Computed values

Within r2SCAN ΔSCF, an O atom (neighbours Zn at 1.91 Å (which has 3 O), Zn at 1.98 Å (4 O), Zn at 2.05 Å (4 O), In at 2.27 Å (5 O); 1.65 Å from the defect) at an O vacancy (charge +2; the missing O was bonded to 4 Zn; nearest metals Zn at 1.9 Å, Zn at 2.2 Å, Zn at 2.5 Å, Zn at 2.5 Å and Zn at 3.3 Å) in amorphous oxide of In and Zn in the atomic ratio 1:5 (remark: not checked against measurements; a learned potential made the glass; without the cell's charged background, about 0.2 eV higher per unit of positive charge) is found to have an oxygen 1s core-level binding energy minus its mean value in the film without defects of 0.81 eV.
The La_Zr–Ti_Hf center in ordered Hf0.5Zr0.5O2 (space group Pc) (polar orthorhombic phase, Hf and Zr in alternate (001) planes, charge -1, atom: O with 1 Ti at 1.85 Å, 1 Zr at 2.11 Å and 1 La at 2.25 Å, 1.9 Å from the defect) was studied in HSE06 ΔSCF on r2SCAN geometries (remark: such values missed their lab check), where its O 1s core-level shift relative to the same site in the perfect crystal equals -0.30 eV and its O 1s binding energy minus its site-averaged value in the defect-free lattice equals -0.54 eV.
An O atom (bonded to 3 W at 2.08 to 2.29 Å and 1 Zr at 2.22 Å; 1.4 Å from the defect's centre; 0.3 Å outside the electrode's outer plane that the polarization points towards) at a W vacancy (in the electrode's outer plane that the polarization points towards) in a stack of orthorhombic Hf0.5Zr0.5O2 between W(001) electrodes with 6.0 more O per nm² was studied in PBEsol ΔSCF on r2SCAN geometries (remark: atoms' shifts narrowly missed their lab check; one small model of the interface; the stack has a lower, rebuilt form; includes a wider rearrangement of the stack; atoms move off their sites), where its O 1s core-level shift relative to the same atom in the defect-free structure equals -0.57 eV, its initial-state component of the O 1s CLS vs. the same atom in the defect-free cell equals -0.14 eV and its final-state component of the O 1s CLS vs. the same atom in the defect-free cell equals -0.43 eV.
An O atom (bonded to C, and to Si and Ti of the surface; one of 2 alike) of intact adsorbed Mo(CO)6 on clean (001)-oriented C54 TiSi2 surface (adsorbed at a surface density of 0.64 × 10¹⁴ per cm²) was studied in PBEsol ΔSCF on r2SCAN+rVV10 geometries (remark: not checked against measurements; the thin slab distorts; the surface is metastable, as it has a lower form; at best metastable, as a reacted form is lower), where its core-level shift (CLS) of O 1s, after addition of the surface's pre-adsorption work function, with respect to O bound to C in the free hexacarbonylmolybdenum(0) molecule equals -4.13 eV.
An O atom (in OH; bonded to H, and to C of the surface; donating an H bond to O) of reacted atomic O (turned into OH (with H from the slab, on C)) on (101)-oriented α-cristobalite SiO2 with 4.9 × 10¹⁴ surface OCH3 groups/cm² (adsorbed at a surface density of 0.61 × 10¹⁴ per cm²) was studied in HSE06 ΔSCF on r2SCAN+rVV10 geometries (remark: not checked against measurements; other products may be lower), where its O 1s chemical shift referenced to the oxygen atom bonded to 2 H in the free H2O molecule equals -2.67 eV.
A surface O atom (bonded to 3 La, and to C of the adsorbate; 0.5 Å above the adsorbate-free surface's top heavy atom) beside intact adsorbed acetic acid on pristine hexagonal La2O3(0001) (adsorbed at a surface density of 0.83 × 10¹⁴ per cm²) was studied in r2SCAN ΔSCF on r2SCAN+rVV10 geometries (remark: its lab check passed, but had no case like this; the substrate's O line converged slowly; at best metastable, as a reacted form is lower; a little less sure, as it converged slowly), where its binding energy offset of the oxygen 1s photoemission peak from the substrate's own peak equals 2.08 eV and its final-state contribution to the O 1s core-level shift relative to the substrate peak equals 0.91 eV.
Cl on O's site next to Sc on Zr's site in monoclinic ZrO2 (space group P21/c) (charge 0, on the O site with 3 Zr at 2.05 to 2.16 Å, atom: O with 3 Zr at 2.15 to 2.26 Å and 1 Sc at 2.20 Å, 2.2 Å from the defect) was studied in r2SCAN ΔSCF (remark: such values missed their lab check), where its O 1s core-level shift relative to the same site in the perfect crystal equals -0.31 eV, its O 1s binding energy minus its site-averaged value in the defect-free lattice equals -0.09 eV, its initial-state contribution to the O 1s core-level shift relative to the same site in the perfect crystal equals -0.28 eV and its final-state term of the O 1s CLS (referenced to the equivalent site in the defect-free bulk) equals -0.03 eV.
An O atom (bonded to 1 Ga at 1.82 Å and 2 Zn at 2.00 to 2.05 Å; 2.6 Å from the defect's centre; 6.8 Å into the amorphous InGaZnO4 from the interface) at W on Ga's site with added H (charge +3; spin moment 1 μB; 6.8 Å into the amorphous InGaZnO4 from the interface) in a stack of amorphous InGaZnO4 capped with amorphous SiO2 was studied in PBEsol ΔSCF on HSE06 geometries (remark: atoms' shifts narrowly missed their lab check; one small model of the interface; the mean of any spin-split line; includes a wider rearrangement of the stack; an unsure alignment), where its O 1s core-level shift relative to the same atom in the defect-free structure equals 0.64 eV.
An O atom (bonded to H and C; donating an H bond to O) of intact adsorbed hexafluoroacetylacetone (enol) on bare TiO2 anatase (101) surface (adsorbed at a surface density of 0.86 × 10¹⁴ per cm²) was studied in HSE06 ΔSCF on r2SCAN+rVV10 geometries (remark: not checked against measurements; at best metastable, as a reacted form is lower), where its ΔE_B O 1s vs. gas-phase Hhfac O bonded to H and C equals -2.07 eV.
A hydroxyl's O at an O vacancy holding two H (charge +2) in amorphous In-Ga-Zn-O (In:Ga:Zn = 5:1:3) was studied in LAK ΔSCF on r2SCAN geometries (remark: a learned potential made the glass; without the cell's charged background, about 0.2 eV higher per unit of positive charge; some sites include a lasting rearrangement of the glass), where its mean shift in O 1s core-electron binding energy (ΔCEBE) across 6 sites, measured from the oxygen average in the defect-free film equals 1.54 eV, its O 1s core-level shift (CLS) from the mean O 1s BE of the defect-free film, minimum across 6 sites equals 1.10 eV, its shift in O 1s core-electron binding energy (ΔCEBE) from the O average of the film without defects, maximum of 6 sites equals 1.81 eV, its O 1s XPS binding-energy shift from the element's average in the defect-free film (mean over the 3 sites 3-fold coordinated by In) equals 1.39 eV and its O 1s core-level shift (CLS) from the mean O 1s binding energy of the defect-free film, averaged over the 3 sites with 1 In and 2 Zn nearest neighbours equals 1.70 eV.
Within r2SCAN ΔSCF, an O atom (neighbours Ga at 1.85 Å (which has 4 O), Ga at 1.86 Å (4 O), Zn at 2.00 Å (4 O); 3.36 Å from the defect) at an O vacancy (charge +2; the missing O was bonded to 2 Ga and 1 Zn; nearest metals Zn at 2.1 Å, Ga at 2.3 Å, Ga at 2.9 Å, Ga at 3.0 Å and Zn at 3.7 Å) in amorphous In-Ga-Zn-O (In:Ga:Zn = 1:2:1) (remark: not checked against measurements; a learned potential made the glass; without the cell's charged background, about 0.2 eV higher per unit of positive charge) is found to have an oxygen 1s core-level binding energy minus its mean value in the film without defects of 0.14 eV.
An O atom (bonded to C; one of 2 alike) of intact adsorbed Co(CO)3(NO) on (111) surface of iridium with 25% of its fcc hollows occupied by oxygen in a 2×2 superstructure (adsorbed at a surface density of 0.98 × 10¹⁴ per cm²) was studied in RPBE ΔSCF on r2SCAN+rVV10 geometries (remark: not checked against measurements; partly dissociated, with a bond stretched by over 18%; at best metastable, as a reacted form is lower), where its O 1s binding energy shift relative to O bonded to C in gas-phase Co(CO)3(NO) (work function of the adsorbate-free surface added) equals -1.93 eV.
An O atom (bonded to 4 Hf at 2.13 to 2.30 Å; 3.4 Å from the defect's centre; 1.4 Å into the amorphous HfO2 from the interface) at interstitial H (charge +1; 1.9 Å into the amorphous HfO2 from the interface) in a stack of amorphous HfO2 on amorphous Al2O3 was studied in HSE06 ΔSCF (remark: atoms' shifts narrowly missed their lab check; one small model of the interface; includes a wider rearrangement of the stack), where its O 1s core-level shift relative to the same atom in the defect-free structure equals 0.39 eV.
Within HSE06 ΔSCF on HSE06+D3(BJ) geometries, an O atom (bonded to 2 Al at 1.68 to 1.72 Å with an angle of 116°; 0.0 Å from the defect's centre; 1.5 Å into the amorphous Al2O3 from the interface) at an O dangling bond (backed by two Al) (charge -1; 1.5 Å into the amorphous Al2O3 from the interface) in a stack of amorphous Al2O3 on single-layer WSe2 (remark: atoms' shifts narrowly missed their lab check; one small model of the interface) is found to have an O 1s XPS peak shift toward higher binding energy from the average position inside the amorphous Al2O3 before the defect is introduced of -1.91 eV.
An O atom (bonded to C and Sn) of intact adsorbed Sn(OMe)4 on clean (111) surface of copper (adsorbed at a surface density of 1.14 × 10¹⁴ per cm²) was studied in r2SCAN ΔSCF on r2SCAN+rVV10 geometries (remark: not checked against measurements; partly dissociated, with a bond stretched by over 18%; a charge-transfer final state, so the main line may lie higher), where its core-level O 1s binding-energy shift (relative to O bonded to C and Sn in gaseous Sn(OMe)4, after adding the adsorbate-free surface's work function) equals -1.76 eV and its final-state (screening) part of the O 1s shift (relative to O bonded to C and Sn in gaseous Sn(OMe)4, after adding the adsorbate-free surface's work function) equals -1.97 eV.
A hydroxyl's O at interstitial H (charge -1; with two electrons trapped on metals) in underdense amorphous InGaZnO4 of density 4.75 g/cm³ was studied in r2SCAN ΔSCF (remark: a learned potential made the glass; without the cell's charged background, about 0.2 eV higher per unit of positive charge; some sites may ionize in a larger cell; some sites aren't minima in HSE06; some sites include a lasting rearrangement of the glass; most sites are probably less stable than at charge +1), where its O 1s core-level shift (CLS) from the mean O 1s binding energy of the defect-free film, averaged over the 7 sites with 1 In and 1 Zn nearest neighbours equals 0.64 eV and its O 1s core-level shift (CLS) from the mean O 1s binding energy of the defect-free film, averaged over the 4 sites with 1 In and 2 Zn nearest neighbours equals 1.56 eV.